Simulation summary

With r²SCAN+rVV10, we obtain for Bi6GeTe10 [R-3m, rhombohedral] a first moment of the normalized bismuth partial phonon density of states of 69 cm⁻¹, a first moment of the normalized germanium partial phonon density of states of 83 cm⁻¹ and a first moment of the normalized tellurium partial phonon density of states of 92 cm⁻¹.

With r²SCAN+rVV10, we obtain for Cd4MgTe5 [I-4m2, tetragonal] a first moment of the normalized magnesium partial phonon density of states of 228 cm⁻¹, a first moment of the normalized cadmium partial phonon density of states of 95 cm⁻¹ and a first moment of the normalized tellurium partial phonon density of states of 104 cm⁻¹.